Simulation summary

Cu6TaVS8 in P-4m2 / r²SCAN / atomic volume 20.1 Å3/atom
ScPtRhIn in F-43m / PBEsol+DMFT / highest long-lived on-site d-electron moment in the paramagnetic (PM) phase 0.131 Bohr magnetons / largest instantaneous d-electron local moment 1.160 Bohr magnetons / mass enhancement m*/m 1.092
PbGe2 in I41/amd / GGA-PBEsol / C33 68.80 GPa / C44 31.18 GPa / ν (Hill average) 0.288 / polycrystalline longitudinal sound velocity 3.393 km/s / polycrystalline transverse sound velocity 1.850 km/s / Debye temperature from elastic constants 201.0 K
Sc2InAlN4 in P3m1 / GGA-PBEsol / electron band mass 0.25 m0
MgSe2 in Pnnm / r²SCAN / computed smallest direct gap 1.599 eV
W2HfSi2C5 in P3m1 / PBEsol+SOC / mean density of states in a window of roughly ±0.2 eV centred on EF 0.516 states/eV per atom
CuAu2BiSe4 in I-42m / SevenNet-0 (machine-learned potential) (remark: doubtful: the cell and its end members may not have kept one structure) / energy of mixing ΔE_mix (reference states: Cu3BiSe4 and Au3BiSe4, both in space group I-42m) -9.657 meV per atom
Cs3Ta2BiO9 in P-3m1 / vdW-DF-C09 (remark: doubtful: it includes the strain energy of another functional's geometry) / enthalpy of formation -2.27 eV per atom
HfNbRh6 in P4/mmm / PET-OMat-S (machine-learned potential) (remark: without LO-TO splitting) / highest phonon wavenumber at q = 0 (without LO–TO splitting) 216 cm-1
ZrSnPtS6 in P3m1, strained +2.25% in shear between [1-100] and [0001] / PET-OMAD-S+D3(BJ) (machine-learned potential) (remark: doubtful: it relaxed to a cell whose proportions differ from the given one's by over 8%; without LO-TO splitting) / highest phonon wavenumber at q = 0 (without LO–TO splitting) 360 cm-1
full-Heusler FeCo2Ga, under biaxial strain of +1.6% in the (001) plane / PET-OMat-S (machine-learned potential) / lowest zone-center optical phonon frequency (negative if imaginary) 198.0 cm-1
AlB2-type yttrium diboride / vdW-DF2 / ρλ figure of merit for c-axis transport 14.47 10⁻¹⁶ Ω m²
NaCa2SbO in P4/mmm / mBEEF / atomic volume 21.7 Å3/atom
Ti3CoIr2Al6 in Cmmm, 20 GPa / PET-OMAD-S (machine-learned potential) / lowest zone-center optical phonon frequency (negative if imaginary) 121.3 cm-1
ScZrGe2As2 in P4mm / HSE / bulk modulus B 92 GPa
L12 TiPd3 in Pm-3m, -1.5% biaxial strain in the (111) plane / HSE (remark: doubtful: the average over energy may be far from the value at the Fermi level itself, and can even change the other way) / mean density of states in a window of roughly ±0.2 eV centred on EF 0.288 states/eV per atom